DFT results

Within MGGAC, RbHg2GaTe4 [I222, no. 23] (keeping the RbHg2InTe4 lattice) is found to have an average electron effective mass of 0.27 mₑ.

Within TASK, Ba3As2O8 [R-3m, no. 166] is found to have an average electron effective mass of 0.52 mₑ.

CdH2F4 [Fddd, no. 70] was studied in r2SCAN meta-GGA, where its average electron effective mass equals 0.50 mₑ.

Within TM, Bi3NbO7 [C2221, no. 20] (+2.4% (010) biaxial strain, out-of-plane dimension fixed) is found to have an average electron effective mass of 0.58 mₑ.

Within r2SCAN+D3(BJ), AgH4WNO4 [I-4, no. 82] is found to have an average electron effective mass of 0.71 mₑ.

yttrium oxybromide [P4/nmm, no. 129] was studied in r2SCAN+D3(BJ), where its average electron effective mass equals 0.65 mₑ.

Within DFT-LDA, Cd3Hg2S5 [Imm2, no. 44] is found to have an average electron effective mass of 0.05 mₑ.

Within DFT (PBEsol), beta-tridymite silica (sheared by +2.4% between the [1-100] and [0001] axes) is found to have an average electron effective mass of 0.58 mₑ. In the lab, SiO2 (amorphous) shows an electron mass of 0.5 m_e (film, tunnelling effective mass, thermally grown thin oxide, Fowler-Nordheim tunnelling).

Within DFT-LDA, C6H8O4 [P1] (remark: doubtful) is found to have an average electron effective mass of 2.66 mₑ.

Within HLE17, NaNbS2 [P-6m2, no. 187] (-3% equibiaxial strain in (0001)) is found to have an average electron effective mass of 0.62 mₑ.

Within vdW-DF3-opt2, BaPdO3 [P63/mmc, no. 194] is found to have an average electron effective mass of 0.99 mₑ.

InAl4AsPSb3 [P1] (P1 order with 80% unlike pairs) was studied in LAK, where its average electron effective mass equals 0.33 mₑ.